A recoiling W atom in WSe2 (2H polytype, bonded to 6 Se, 150-atom cell at 0 K, at r2SCAN+rVV10's lattice, kicked along [-0.32 1 -0.68 -0.47], 16° from pointing at a bonded neighbour, on a line that passes 0.7 Å from the Se atom 2.4 Å ahead) was studied in r²SCAN molecular dynamics, where its maximum kinetic energy of any atom other than the PKA at a recoil energy of 6.91 eV equals 2.7 eV, its maximum kinetic energy of any atom other than the PKA at a recoil energy of 9.95 eV equals 4.2 eV, its maximum kinetic energy of any atom other than the PKA at a recoil energy of 14.3 eV equals 6.6 eV, its maximum kinetic energy of any atom other than the PKA at a recoil energy of 17.2 eV equals 8.2 eV, its maximum kinetic energy of any atom other than the PKA at a recoil energy of 20.6 eV equals 10.1 eV and its maximum kinetic energy of any atom other than the PKA at a recoil energy of 24.8 eV equals 12.5 eV.
Within r²SCAN molecular dynamics, the Te knock-on in Sb₂Te₃ (tetradymite, 3 × Sb coordination, 140-atom box at 0 K, r2SCAN+rVV10 equilibrium lattice, recoil about 3° off [0001̄] and 121° off a bond, impact parameter 2.2 Å to the Sb atom 4.8 Å downstream) is found to have a maximum kinetic energy of any atom other than the PKA at a recoil energy of 6.91 eV of 0.8 eV, a maximum kinetic energy of any atom other than the PKA at a recoil energy of 8.29 eV of 1.2 eV, a maximum kinetic energy of any atom other than the PKA at a recoil energy of 9.95 eV of 0.9 eV, a maximum kinetic energy of any atom other than the PKA at a recoil energy of 10.9 eV of 1.0 eV and a maximum kinetic energy of any atom other than the PKA at a recoil energy of 11.9 eV of 1.0 eV.
The P knock-on in GaP in F4̄3m (PKA bonded to 4 Ga, 144-atom supercell, T = 0 K, recoil about 3° off [111] and 68° from the direction to a bonded neighbor, impact parameter 2.0 Å with the Ga atom 4.0 Å ahead) was studied in r²SCAN molecular dynamics, where its maximum kinetic energy of any atom other than the PKA at a recoil energy of 6.91 eV equals 1.7 eV, its maximum kinetic energy of any atom other than the PKA at a recoil energy of 8.29 eV equals 1.9 eV, its maximum kinetic energy of any atom other than the PKA at a recoil energy of 9.95 eV equals 2.5 eV, its maximum kinetic energy of any atom other than the PKA at a recoil energy of 10.9 eV equals 2.5 eV, its maximum kinetic energy of any atom other than the PKA at a recoil energy of 11.9 eV equals 1.7 eV and its maximum kinetic energy of any atom other than the PKA at a recoil energy of 13.1 eV equals 1.4 eV.
Within r²SCAN molecular dynamics, the N knock-on in Si₃N₄ (β-Si₃N₄, site on a 3-fold axis, CN = 3 (Si), 182 atoms, T = 0 K, recoil along the Miller–Bravais direction [-0.96 1 -0.04 0.97], 15° from the closest bond vector, passing 0.5 Å from the Si atom 1.7 Å along the path) is found to have a maximum kinetic energy of any atom other than the PKA at a recoil energy of 11.9 eV of 5.2 eV, a maximum kinetic energy of any atom other than the PKA at a recoil energy of 14.3 eV of 6.5 eV, a maximum kinetic energy of any atom other than the PKA at a recoil energy of 17.2 eV of 8.1 eV, a maximum kinetic energy of any atom other than the PKA at a recoil energy of 20.6 eV of 9.8 eV, a maximum kinetic energy of any atom other than the PKA at a recoil energy of 24.8 eV of 12.2 eV and a maximum kinetic energy of any atom other than the PKA at a recoil energy of 29.7 eV of 14.8 eV.